{"compound": "amorphous InGaZnO₄ (a-InGaZnO₄)", "system": "O atom (bonded to 2 In and 1 Ga; to 3 In and 1 Ga without the defect; 3.47 Å from the defect) at interstitial H (charge -1; as a hydroxyl; nearest metals Ga at 2.4 Å, Ga at 2.6 Å, Zn at 2.9 Å, In at 2.9 Å and Zn at 3.0 Å)", "method": "r2SCAN", "remark": "such values missed their lab check; a learned potential made the glass; it may ionize in a larger cell; metals trap two of the electrons, and in HSE06 such forms are almost never as stable as charge +1; includes a lasting rearrangement of the glass", "quadrupole coupling C_Q of ¹⁷O [MHz]": 4.36, "field-gradient asymmetry η": 0.26}
{"compound": "I4/mmm Pt2Si(112) with one adsorbed C atom per cell", "system": "137 Å² surface cell", "method": "r2SCAN", "mean Pt-C bond length between added atoms and the substrate [Å]": 1.95, "mean Si-C bond length between added atoms and the substrate [Å]": 1.82}
{"compound": "m-HfO₂(001) on a-SiO₂", "system": "Si atom (bonded to 1 H at 1.45 Å and 3 O at 1.62 to 1.66 Å; bonded to the added H; 1.5 Å into the amorphous SiO2 from the interface) at an O vacancy with added 2 H (charge 0; 0.3 Å into the amorphous SiO2 from the interface) in a stack", "method": "HSE06 ΔSCF", "remark": "atoms' shifts narrowly missed their lab check; one small model of the interface; atoms move off their sites; the frozen core made Si's shifts 12% too large in test molecules", "core-level Si 2p binding-energy shift (relative to the mean line inside the amorphous SiO2 without the defect) [eV]": -0.61}
{"compound": "anatase TiO2 with 2 In for Ti and 2 Sb for Ti in 8 formula units", "system": "lowest arrangement found, stress-free, space group P2221, the ideal anatase cell's axes a ≤ b, single domain at 0 K and fixed strain", "method": "LDA", "remark": "the same calculation in r2SCAN+rVV10 missed its lab check", "permittivity between fields of ±1 MV/cm (along b)": 19.5, "polarization induced by 1 MV/cm (along b) [μC/cm²]": 1.64, "energy density stored at 1 MV/cm (along b) [J/cm³]": 0.82}
{"compound": "(010) 180° DW in polar Pca21-phase Hf₀.₅Zr₀.₅O₂", "system": "with the tetragonal pattern kept and the polar layers shifted by half a cell, cations ordered in planes that alternate along c", "method": "r2SCAN+rVV10", "mean bond length of Hf (inside a domain) [Å]": 2.144, "mean bond length of Zr (inside a domain) [Å]": 2.159, "mean bond length of Hf (at the wall) [Å]": 2.179, "mean bond length of Zr (at the wall) [Å]": 2.194, "mean bond length of Hf (at the moving wall's transition state) [Å]": 2.195, "mean bond length of Zr (at the moving wall's transition state) [Å]": 2.240}
{"compound": "gaseous WO2(NH2)2", "system": "name: diamidodioxotungsten", "method": "PBE0-D3(BJ)//ωB97X-D3(BJ)", "remark": "not checked against measurements", "vertical ionization energy [eV]": 9.78, "adiabatic ionization energy [eV]": 9.74, "adiabatic electron affinity [eV]": 0.58, "anion vertical detachment energy [eV]": 2.07}
{"compound": "near-interface regular oxygen atom, a-SiO₂ on a-InGaZnO₄", "system": "3.3 Å into the amorphous InGaZnO4 from interface 1, total charge +1, reaction: O-H → H on another O, sought towards the channel's middle", "method": "HISS + transition-state theory with a kT/h prefactor", "remark": "one path at one site in one model; may include a change elsewhere in the stack; the products have a lower arrangement; not checked against measurements", "log10 of the zero-point-corrected reverse rate per second (at 125 °C)": 7.5, "log10 of the zero-point-corrected reverse rate per second (at 400 °C)": 10.0}
{"compound": "silicon-I", "system": "substitutional N impurity (N_Si), neutral, off-center N, 1 unpaired electron, defect concentration 1×10²⁰ cm⁻³", "method": "HSE06 (partly with r2SCAN force constants) + T-matrix and Boltzmann transport", "remark": "the same calculation in r2SCAN missed its lab check; leaves out scattering by the defect's spin or reorientation; from a small supercell, whose images affect the defect strongly", "mean phonon-defect scattering rate from the mass change alone (1 THz) [ns⁻¹]": 0.0064, "mean phonon-defect scattering rate from the mass change alone (1.5 THz) [ns⁻¹]": 0.033, "mean phonon-defect scattering rate from the mass change alone (2 THz) [ns⁻¹]": 0.11, "mean phonon-defect scattering rate from the mass change alone (3 THz) [ns⁻¹]": 0.75, "mean phonon-defect scattering rate from the mass change alone (4 THz) [ns⁻¹]": 4.6, "mean phonon-defect scattering rate from the mass change alone (6 THz) [ns⁻¹]": 17}
{"compound": "gas-phase DEA pathway of SeH(NCO) with SeH⁻ as the ionic fragment and NCO as the neutral fragment", "method": "ωB97M-V//ωB97X-D3(BJ)", "remark": "not checked against measurements", "thermochemical threshold energy at 0 K [eV]": 0.36}
{"compound": "gas-phase CH₂FCHF₂ fragmenting into CHF₂CHF and atomic hydrogen", "system": "parent molecule: 1,1,2-trifluoroethane", "method": "r2SCAN-D4//ωB97X-D3(BJ)", "remark": "not checked against measurements", "bond dissociation energy at 0 K [eV]": 4.04}
{"compound": "amorphous 1:3:6 indium-gallium-zinc oxide", "system": "O atom (bonded to 3 Zn; 3.23 Å from the defect) at interstitial H (charge -1; as H on metal; nearest metals Ga at 1.6 Å, Zn at 1.9 Å, Zn at 2.6 Å, Ga at 2.7 Å and Ga at 3.1 Å)", "method": "LAK on r2SCAN geometries", "remark": "such values missed their lab check; a learned potential made the glass; usually not the lowest form at this charge", "quadrupole coupling C_Q of ¹⁷O [MHz]": 4.33}
{"compound": "amorphous 2:2:1 indium-gallium-zinc oxide", "system": "O atom (bonded to 1 In, 1 Ga and 1 Zn; 3.35 Å from the defect) at interstitial H (charge +1; as a hydroxyl; nearest metals Ga at 2.3 Å, Ga at 2.5 Å, Ga at 2.6 Å, In at 2.7 Å and In at 3.5 Å)", "method": "HSE06 on r2SCAN geometries", "remark": "such values missed their lab check; a learned potential made the glass; includes a lasting rearrangement of the glass", "quadrupole coupling C_Q of ¹⁷O [MHz]": 5.12}
{"compound": "adsorbed antimony cluster of 5 atoms on clean GaN(10-10)", "system": "non-reacted adsorption configuration", "method": "rev-vdW-DF2", "remark": "the same calculation in r2SCAN+rVV10 missed its lab check; a larger cell may hold a lower, longer shape", "energy of the heaped or upright form less the flat-lying form [eV]": 1.14}
{"compound": "adsorbed B₂H₆ on the NH-terminated TiN(111) surface, with NH groups occupying all of the next N positions", "system": "intact molecule, surface coverage 1.08 nm^-2", "method": "r2SCAN+rVV10", "remark": "an idealized termination", "net Bader charge on the adsorbate [e]": -0.03, "work function change on adsorption [eV]": 0.14}
{"compound": "gas-phase reaction Hf(OiPr)4 + H2O → Hf(OH)(OiPr)3 + iPrOH", "method": "r2SCAN-D4//PBE0-D3(BJ)", "remark": "not checked against measurements; the saddle lies below the separated products; the reactants first form a complex; the barrier from the reactants' complex may be much higher", "activation enthalpy at 298 K (one step, from separated reactants) [kJ/mol]": -22.7}
{"compound": "gaseous HfH2", "system": "name: hafnium dihydride", "method": "ωB97X-D3(BJ)", "zero-point energy [eV]": 0.245}
{"compound": "h-boron nitride", "system": "antisite B on the N sublattice (B_N), at the measured lattice, charge 0, atom: B with 3 B at 1.60 Å, part of the defect", "method": "HSE06 ΔSCF on r2SCAN geometries", "remark": "such values missed their lab check, which had only other elements", "core-level B 1s binding-energy shift (relative to the perfect crystal) [eV]": -3.69}
{"compound": "α-AlF₃(01-12) at its sixfold-coordinated site", "system": "ligand transfer F* + SiHCl(CH3)2 → Cl* + SiHF(CH3)2, which hands Cl to a top Al atom (originally bonded to 6 F), lateral cell area of 1.92 nm²", "method": "rev-vdW-DF2//r2SCAN+rVV10", "remark": "not checked against measurements", "adsorption energy before reaction (negative if bound) [eV]": -0.93, "reaction energy (from the separated reactants to the separated products) [eV]": -0.02, "reaction energy (from the separated reactants to the adsorbed products, before desorption) [eV]": -1.35, "desorption energy of the gaseous product [eV]": 1.34}
{"compound": "gaseous SnMeI", "system": "name: iodo(methyl)tin", "method": "ωB97X-D3(BJ)", "zero-point energy [eV]": 0.975, "lowest harmonic wavenumber [cm-1]": 96, "highest harmonic wavenumber [cm-1]": 3153}
{"compound": "Al(N(CH₃)₂)(acac)* dissociation into Al(acac)* and N(CH₃)₂* on Al/Co-terminated CoAl(110)", "system": "acac: acetylacetonate", "method": "r2SCAN+rVV10//rev-vdW-DF2", "remark": "the same calculation in rev-vdW-DF2 missed its lab check; the slab's lower magnetic state isn't used", "activation barrier from the adsorbed reactant [eV]": 0.79}
{"compound": "β-Si₃N₄(0001) with surface densities of 6.0 NH₂/nm² and 6.0 NH/nm²", "system": "etch step (*N)2(*NH)SiF + HCOOH(g) → (*N)2SiF(OCHO)···*NH2 (HCOOH adding across the Si-N back bond (to *NH)), lateral cell area of 1.50 nm²", "method": "HSE06-D3(BJ)//r2SCAN+rVV10", "remark": "not checked against measurements", "adsorption energy before reaction (negative if bound) [eV]": -0.66, "reaction energy (from the separated reactants to the product) [eV]": 0.50, "reaction energy (from the separated reactants to the product, at the best site found) [eV]": 0.45}
{"compound": "3C polytype of SiC (F-43m) with arsenic substituting for 3.12% of the carbon at a dopant density of 1.5×10²¹ cm⁻³", "system": "periodically repeated neutral dopants, lattice constants fixed at the undoped r2SCAN values, no SOC", "method": "r2SCAN", "remark": "not checked against measurements", "dopant scattering potential for electrons (rms matrix element times cell volume, between states 1.44 Å⁻¹ apart and 0.00 eV from the band edge) [eV Å³]": 91}
{"compound": "first intermediate in the aqueous cleavage of the Ge-H bond of GeH3-H by OH⁻", "system": "3 further explicit waters, etchant at 1 mol/L, associative path; at this point: adduct", "method": "ωB97M-V/SMD//B3LYP-D4", "Ge-H Wiberg bond order (bond to the leaving group)": 0.76, "intrinsic atomic orbital charge on the central Ge [e]": 0.49, "intrinsic atomic orbital charge on the leaving H [e]": -0.26, "Ge-O Wiberg bond order (new bond)": 0.28}
{"compound": "decomposition of surface-bound SiF₃N(CH₃)₂ to surface-bound N(CH₃)₂ and SiF₃ on silicon-terminated Mo₃Si(110)", "method": "harmonic transition-state theory on r2SCAN+rVV10//rev-vdW-DF2", "remark": "the same calculation in rev-vdW-DF2 missed its lab check on barriers; DFT didn't follow the whole path", "log10 of the forward rate constant in s⁻¹ (200 °C)": 7.9, "log10 of the forward rate constant in s⁻¹ (300 °C)": 8.5, "log10 of the forward rate constant in s⁻¹ (400 °C)": 8.9, "log10 of the backward rate constant in s⁻¹ (300 °C, per site at unit coverages)": 6.2, "log10 of the reaction probability per collision from the gas (300 °C)": -3.2}